DFT results

crystal & symmetry & system & method & remark & result \\
\hline
tetragonal Li5 P1 Se1 & P4/mmm & - & MS2 & doubtful & reciprocal of the direction-averaged inverse hole effective mass 0.486 m_0 \\
triclinic C$_{7}$H$_{9}$NO$_{2}$S & P1 & under biaxial strain of -0.75% in the (100) plane & rVV10 & doubtful: the cell isn't fully relaxed & reciprocal of the direction-averaged inverse hole effective mass 3.499 m_0; total energy per atom referenced to zero strain 0.048 meV atom⁻¹; average in-plane stress (σ$_{xx}$ + σ$_{yy}$)/2 (tensile > 0) -0.198 GPa \\
tetragonal Br4 Cs1 F2 K1 V1 & I$\bar{4}$m2 & at the lattice parameters of CsRbVF$_{2}$Br$_{4}$ & DFT (PBEsol) & - & reciprocal of the direction-averaged inverse hole effective mass 3.510 m_0; highest spin moment of any atom 0.948 Bohr magnetons \\
CdI2-type HfSe$_{2}$ & - & +3% uniaxial deformation along [0001], cell otherwise fixed & r2SCAN+D3(BJ) & - & reciprocal of the direction-averaged inverse hole effective mass 0.276 m_0; total energy per atom referenced to zero strain 2.016 meV atom⁻¹; longitudinal stress in uniaxial tension (+) or compression (−) 0.867 GPa \\
K4Au2PBi & Amm2 & +2% uniaxial strain along [100] & LMBJ & doubtful & reciprocal of the direction-averaged inverse hole effective mass 1.869 m_0 \\
C2H6Hg & P21/c & - & r2SCAN meta-GGA & doubtful & reciprocal of the direction-averaged inverse hole effective mass 2.135 m_0 \\
cubic Cs2 F6 Pd1 & Fm$\bar{3}$m & at the lattice parameters of Fr$_{2}$PdF$_{6}$ & DFT (PBEsol) & doubtful & reciprocal of the direction-averaged inverse hole effective mass 6.987 m_0 \\
C4H3OsO4P & Cc & - & r2SCAN+rVV10 & doubtful & reciprocal of the direction-averaged inverse hole effective mass 6.839 m_0 \\
tetragonal O6 Pb1 Sn2 Zr1 & P4mm & external pressure of 7.5 GPa & HSE06 hybrid DFT & doubtful & reciprocal of the direction-averaged inverse hole effective mass 0.670 m_0 \\
triclinic C$_{3}$H$_{6}$Cl$_{6}$Si$_{3}$ & P$\bar{1}$ & external pressure of 0.5 GPa & rVV10 & - & reciprocal of the direction-averaged inverse hole effective mass 2.664 m_0 \\
monoclinic C5 Ru1 Se5 & C2/c & - & DFT (PBEsol) & - & reciprocal of the direction-averaged inverse hole effective mass 1.032 m_0 \\
monoclinic Nb1 O8 Ta1 Y2 & P2 & - & optB88-vdW & - & reciprocal of the direction-averaged inverse hole effective mass 1.846 m_0 \\
orthorhombic C1 Te2 & Pbcn & - & DFT-LDA & - & reciprocal of the direction-averaged inverse hole effective mass 0.479 m_0 \\
rhombohedral Ca3 O6 S1 & R$\bar{3}$ & at the lattice parameters of Ca$_{3}$SeO$_{6}$ & LAK & - & reciprocal of the direction-averaged inverse hole effective mass 2.640 m_0 \\
monoclinic Ni3 O8 Sr2 & C2/m & - & DFT (PBEsol) & doubtful & reciprocal of the direction-averaged inverse hole effective mass 3.054 m_0 \\
vacancy-ordered double perovskite K$_{2}$SnCl$_{6}$ & Fm$\bar{3}$m & - & SCAN & doubtful & reciprocal of the direction-averaged inverse hole effective mass 1.439 m_0 \\